Computed values

| Crystal | System | Theory | Mean outward in-plane relaxation of the nearest atoms around the opening, away from the guest [angstrom] | Maximum displacement magnitude u_max among sheet atoms [angstrom] | Total spin magnetic moment [μ_B] |
|---|---|---|---|---|---|
| one Cl2 molecule on free-standing monolayer h-BN with a four-atom hole (one N and its three neighbours) whose 6 rim atoms are replaced by O | in its well within the opening | r²SCAN+rVV10 | 0.06 | 0.50 | 0.00 |